{"formula": "RhAg2F8", "sg": "C2/m", "case": "(100) facet, film thickness 9.6 Å", "xc": "r2SCAN meta-GGA", "remark": "doubtful: it includes the strain energy of another functional's geometry", "surface energy [J/m²]": 0.22}
{"formula": "LaAuGe", "sg": "P-6m2", "case": "(11-20) facet, film thickness 6.6 Å", "xc": "r2SCAN meta-GGA", "surface energy [J/m²]": 1.17}
{"formula": "Zr2Al3", "sg": "P4/m", "case": "(110) facet, film thickness 18.7 Å", "xc": "HSE06 hybrid DFT", "remark": "doubtful: it includes the strain energy of another functional's geometry", "surface energy [J/m²]": 2.26}
{"formula": "Sc3PtZn3Si2", "sg": "P-62m", "case": "(10-10) facet, film thickness 11.3 Å", "xc": "r2SCAN+SOC", "remark": "doubtful: it includes the strain energy of another functional's geometry", "surface energy [J/m²]": 1.63}
{"formula": "ordered CdS0.5Se0.5", "sg": "I-42d", "case": "(110) facet, film thickness 4.2 Å", "xc": "PET-OMAD-S+D3(BJ) (machine-learned potential)", "surface energy [J/m²]": 0.53}
{"formula": "SrCaAg3", "sg": "Cmcm", "case": "(001) surface, 9.3 Å film", "xc": "PET-MAD-S 1.6 (machine-learned potential)", "surface energy [J/m²]": 0.74}
{"formula": "LiGaO2", "sg": "I-42d", "case": "(110) surface, 4.7 Å film", "xc": "HISS", "remark": "doubtful: it includes the strain energy of another functional's geometry", "surface energy [J/m²]": 1.43}
{"formula": "HgZn2SSe2", "sg": "Imm2", "case": "(010) facet, film thickness 6.1 Å", "xc": "PET-OMat-S (machine-learned potential)", "surface energy [J/m²]": 0.29}
{"formula": "KTlI2", "sg": "R-3m", "case": "(11-20) facet, film thickness 7.4 Å", "xc": "r2SCAN meta-GGA", "surface energy [J/m²]": 0.20}
{"formula": "InGa3PAs3", "sg": "P1", "case": "(010) surface, 8.1 Å film", "xc": "HSE06 hybrid DFT", "surface energy [J/m²]": 0.61}
{"formula": "W2RuSe4", "sg": "P-1", "case": "(100) surface, 13.1 Å film", "xc": "r2SCAN+D3(BJ)-ATM+SOC", "remark": "doubtful: it includes the strain energy of another functional's geometry", "surface energy [J/m²]": 0.47}
{"formula": "Ru4Ir4Ni", "sg": "I4/mmm", "case": "(110) surface, 11.3 Å film", "xc": "vdW-DF3-opt2", "remark": "doubtful: it includes the strain energy of another functional's geometry", "surface energy [J/m²]": 3.63}
{"formula": "BaMg3", "sg": "Fm-3m", "case": "(110) surface, 11.0 Å film", "xc": "DFT (PBEsol)", "surface energy [J/m²]": 0.58}
{"formula": "Ag8Sn3", "sg": "C2/m", "case": "(100) surface, 13.6 Å film", "xc": "PET-MAD-S 1.6 (machine-learned potential)", "surface energy [J/m²]": 0.87}
{"formula": "Ti2RhN", "sg": "R-3m", "case": "(11-20) surface, 5.8 Å film", "xc": "DFT (PBEsol)", "surface energy [J/m²]": 2.51}
{"formula": "Ba3In2Ge2", "sg": "Immm", "case": "(100) facet, film thickness 6.7 Å", "xc": "r2SCAN meta-GGA", "surface energy [J/m²]": 0.70}